DFT results

1T-tantalum disulfide, two-dimensional (2D) nanosheet, 1 ML by rev-vdW-DF2 => D(E) averaged from about 0.2 eV below to about 0.2 eV above E$_{F}$ 0.523 states/eV per atom
orthorhombic SrCuO$_{2}$ by DFT-PBE => D(E) averaged from about 0.2 eV below to about 0.2 eV above E$_{F}$ 0.179 states/eV per atom
CuCrF4 in Cmmm, (100) surface, 6.8 Å film by DFT-PBE => D(E) averaged from about 0.2 eV below to about 0.2 eV above E$_{F}$ 0.639 states/eV per atom, spin polarization around the Fermi energy 43.84 %, maximum local spin moment 2.817 μ_B
ZrGeSi in C2/c, (001) surface, thickness t = 11.3 Å by DFT-PBE => D(E) averaged from about 0.2 eV below to about 0.2 eV above E$_{F}$ 0.480 states/eV per atom
FeB-type hafnium monosilicide, (100) surface, thickness t = 13.6 Å by DFT-PBEsol => D(E) averaged from about 0.2 eV below to about 0.2 eV above E$_{F}$ 0.504 states/eV per atom
B2 CoFe in Pm-3m, (110) surface, 7.9 Å film by DFT-PBEsol => D(E) averaged from about 0.2 eV below to about 0.2 eV above E$_{F}$ 0.688 states/eV per atom, spin polarization around the Fermi energy -54.55 %, maximum local spin moment 2.833 μ_B
WAs in I41md, (110) surface, 7.1 Å film by DFT (LDA) => D(E) averaged from about 0.2 eV below to about 0.2 eV above E$_{F}$ 0.606 states/eV per atom
molybdenum monocarbide (MoC), film with its surfaces parallel to the (11$\bar{2}$0) planes, with a thickness of about 7 Å by DFT-r2SCAN => D(E) averaged from about 0.2 eV below to about 0.2 eV above E$_{F}$ 0.413 states/eV per atom
nickel monoaluminide (NiAl) in R$\bar{3}$m, (10$\bar{1}$0) surface, thickness t = 7.0 Å by DFT-PBE => D(E) averaged from about 0.2 eV below to about 0.2 eV above E$_{F}$ 0.526 states/eV per atom
CrTi$_{3}$ZrN$_{5}$ in I4mm, (110) surface, thickness t = 8.6 Å by DFT-PBEsol => D(E) averaged from about 0.2 eV below to about 0.2 eV above E$_{F}$ 0.383 states/eV per atom, spin polarization around the Fermi energy -5.90 %, maximum local spin moment 2.411 μ_B
full-Heusler TiCo$_{2}$Sn by DFT-PBE (remark: doubtful) => D(E) averaged from about 0.2 eV below to about 0.2 eV above E$_{F}$ 0.356 states/eV per atom
Co$_{2}$NiSi$_{6}$ in P$\bar{3}$m1, (11$\bar{2}$0) surface, thickness t = 3.8 Å by DFT-PBE => D(E) averaged from about 0.2 eV below to about 0.2 eV above E$_{F}$ 0.512 states/eV per atom